Relaxed structures from a DFT study of an SnS-type monolayer of SnS; at +4% strain along the armchair axis with the other axis held

They can include metastable forms, forms that only their symmetry keeps from distorting, and reference structures, such as a clean host or a free molecule. Many lattices were held, and may come from another functional.

A free-standing sheet (2 S and 2 Sn atoms), relaxed in r2SCAN+rVV10:
4
Lattice="4.5093 0 0 0 3.9647 0 0 0 17" pbc="T T F"
S 1.141 0 6.932
Sn 2.645 1.982 7.686
Sn 0.02 0 9.314
S 1.524 1.982 10.068

A free-standing sheet (2 S and 2 Sn atoms), relaxed in r2SCAN:
4
Lattice="4.6642 0 0 0 3.9464 0 0 0 17" pbc="T T F"
S 1.202 0 6.941
Sn 2.714 1.973 7.711
Sn 0.042 0 9.289
S 1.554 1.973 10.059

A free-standing sheet (2 S and 2 Sn atoms), relaxed in PBEsol:
4
Lattice="4.2515 0 0 0 4.0447 0 0 0 17" pbc="T T F"
S 1.023 0 6.929
Sn 2.525 2.022 7.626
Sn 4.239 0 9.374
S 1.49 2.022 10.071

A free-standing sheet (2 S and 2 Sn atoms), relaxed in LDA:
4
Lattice="4.189 0 0 0 4.0012 0 0 0 17" pbc="T T F"
S 0.989 0 6.943
Sn 2.503 2.001 7.608
Sn 4.162 0 9.392
S 1.487 2.001 10.057
